tetragonal Ru2GaGe (space group P4/mmm, tetragonal) by DFT-r2SCAN => intensity reflection coefficient at 450 nm 54 %, intensity reflection coefficient at 550 nm 44 %, intensity reflection coefficient at 633 nm 37 %, intensity reflection coefficient at 650 nm 35 %
orthorhombic Ti3Pd2Pt3 (space group Immm, orthorhombic) by DFT-r2SCAN => intensity reflection coefficient at 450 nm 52 %, intensity reflection coefficient at 550 nm 51 %, intensity reflection coefficient at 633 nm 51 %, intensity reflection coefficient at 650 nm 52 %
NiCu3 (space group Pm-3m) by DFT-r2SCAN => intensity reflection coefficient at 450 nm 61 %, intensity reflection coefficient at 550 nm 64 %, intensity reflection coefficient at 633 nm 61 %, intensity reflection coefficient at 650 nm 61 %
YMg2Ru (space group Cmcm) by DFT-r2SCAN => intensity reflection coefficient at 450 nm 55 %, intensity reflection coefficient at 550 nm 56 %, intensity reflection coefficient at 633 nm 55 %, intensity reflection coefficient at 650 nm 56 %